First-principles data

Nb_Ir in a-Ir45Ta55, mean across local environments, one per site
functional: r2SCAN
remark: not checked against measurements; a learned potential made the glass; some hops end in hardly any well; only 1 site gave a value; sites were chosen for an easy hop of the host's atom
Em (hop into adjacent Ir vacancy): 0.15 eV